We ran PBE0-D3(BJ)/SMD//B3LYP-D4 with 12 explicit outer waters on the reaction [Ru(OH)₄(H₂O)₂] + H₂O₂ ⇌ [Ru(HO₂)(OH)₃(H₂O)₂] + H₂O in aqueous solution (ligand, in any protonation state: peroxide) (remark: not checked against measurements, and ωB97M-V/SMD's mean absolute error on binding constants is 1.8 log units) and found that its base-10 logarithm of the equilibrium constant at 25 °C is 2.6.

When wurtzite-type AlN with zinc substituted on 25% and germanium on 25% of the cation sites (unstressed, disorder represented by a single Al₂₄Zn₁₂Ge₁₂N₄₈ quasirandom cell) is calculated with HSE06 (remark: this method missed its lab check), the calculated electronic band gap (counting any defect levels) is 2.72 eV.

We ran LDA on rescaled PBEsol geometries on the step along [010] on the Al-ended (100) surface of RuAl (Pm-3m) (unreconstructed, one layer high) (remark: not checked against measurements; not resolved from the numerical error) and found that its step interaction parameter A (E_int/L = A/w² for step length L and terrace width w) is 336 meV Å.

When P2 on the (101̄5) surface of ruthenium is calculated with rev-vdW-DF2 (remark: some starts fell apart, so it may be short-lived), the minimum adsorbate–surface P–Ru distance is 2.33 Å and the P–P bond length in the adsorbate is 2.31 Å.

When an isolated pair of neutral Ca and Kr atoms (lowest electronic state found, classical scattering by the repulsive part of the potential, Ca striking Kr at rest, by laboratory energy) is calculated with scalar-relativistic r2SCAN (remark: not checked against measurements), the S_n at 148 eV is 289 eV Å², the S_n at 443 eV is 493 eV Å², the S_n at 1478 eV is 786 eV Å² and the S_n at 4435 eV is 1140 eV Å².

We ran r²SCAN on the MoSi₂/TaN/MoSi₂ heterostructure with C11b (110) leads and a rocksalt (111) spacer that is Ta-terminated and 7 atomic planes thick (stacking sequence from the bottom, 3:7:3 surface-cell match, coherency strain at most 3.3%, relative azimuthal rotation of close-packed rows between neighbours 19° then 19°) (remark: an idealized interface; a lower structure may exist) and found that its d_interlayer (TaN/top MoSi₂) is 2.33 Å, its minimum N–Si separation across the TaN/upper MoSi₂ interface is 3.60 Å, its minimum N–Mo separation across the TaN/upper MoSi₂ interface is 3.72 Å, its minimum Ta–Si separation across the TaN/upper MoSi₂ interface is 2.47 Å and its minimum Ta–Mo separation across the TaN/upper MoSi₂ interface is 2.68 Å.

We ran HSE06 on the V_Hf defect in ordered Hf₀.₅Zr₀.₅O₂ (Pc) (polar orthorhombic phase, Hf and Zr in alternate (001) planes, charge -3, spin 1/2, about C1 symmetry, nucleus: Hf with 7 O at 2.04 to 2.26 Å, 3.21 Å from the atom with the most spin) (remark: this charge is never the stable one; the isotropic part lacks core polarization) and found that its ¹⁷⁷Hf Fermi contact hyperfine interaction is -2.84 MHz and its ¹⁷⁷Hf anisotropic hyperfine parameter b (A∥ = a + 2b) is -0.12 MHz.

We ran transition-state theory on ωB97M-V//r2SCAN+rVV10 on the reaction SiMe2(nBu)(NMe2) → SiC8H21N(H)* (in which the surface's O-H bond parts, with what it took from the surface in brackets; SiMe2(nBu)(NMe2) = butyl(dimethylamino)dimethylsilane) on amorphous SiO₂ with 4.1×10¹⁴ OH/cm² (at a gas pressure of 10 Pa, in a 1.45 nm² simulation cell) (remark: r2SCAN+rVV10 missed its lab check on sticking probabilities; one patch of a glass that a learned potential made; the saddle may be that of another motion; the slab has a lower form) and found that its log10 of the rate constant from the adsorbed state in s⁻¹ at 250 °C is 10.4.